orthorhombic Zr3TaSi2 (No. 42), neutral silicon monovacancy, 36-site supercell / HSE06 / density of states within about 0.4 eV of the Fermi energy 0.395 states/eV per atom